Computed values

| crystal | symmetry | theory | ΔE (ZrBeSi-type phase − this phase) [meV/atom] |
|---|---|---|---|
| ScPdAs | F-43m | r2SCAN | 82 |